DFT results

formula, symmetry, system, functional, remark, result
CuBiO4, #65, "+1% biaxial strain in (001), no Poisson relaxation", DFT-r2SCAN, -, average DOS within approximately ±0.2 eV of the Fermi level 0.384 states/eV per atom; strain energy per atom 2.555 meV/atom; mean biaxial stress (tension positive) 3.355 GPa
Co2V, #71, -, DFT-r2SCAN, doubtful, volume 11 Å³/atom
Cd4PbSeTe4, #139, lattice fixed to that of PbSn4SeTe4, HISS, -, calculated bandgap 0.0 eV
Ga3In3NAs5, #25, -, DFT-PBEsol, -, softest optical mode frequency at q = 0 (negative if unstable) -71.68 1/cm
TaHfVC3, #164, -, DFT-HSE06, doubtful: it includes the strain energy of another functional's geometry, E_form -0.8 eV/atom
Zr3HfO8, #10, -, DFT-PBEsol, -, bulk elastic modulus 213 GPa
Al2PdIr2FeTi2, #115, "+2% biaxial strain in (001), no Poisson relaxation", DFT-r2SCAN, -, average DOS within approximately ±0.2 eV of the Fermi level 0.451 states/eV per atom; near-E_F spin polarization 19.19 %; largest single-site spin moment (m_max) 1.856 Bohr magnetons; strain energy per atom 13.48 meV/atom; mean biaxial stress (tension positive) 7.362 GPa
VCsS2, #15, -3% uniaxial deformation along [010], DFT-HSE06, -, largest single-site spin moment (m_max) 0.015 Bohr magnetons